GaAs in F-43m, ordered alloy with Sn on 1 of 8 Ga sites, neutral Ga7SnAs8 cell of symmetry F-43m, in tension along [111], other stresses relaxed by r2SCAN meta-GGA → distance between the Ga-As neighbours that the load stretches most (at 20% tensile strain) 3.228 Å